Computed values

C3Nb2Ta (001) (I4/mmm), 13.5 Å thick film; PBE; work function 3.6 eV
HfSiO4 (Cmmm), (010) surface, 6.5 Å film; r2SCAN+D3(BJ)-ATM; surface energy γ 1.3 J/m2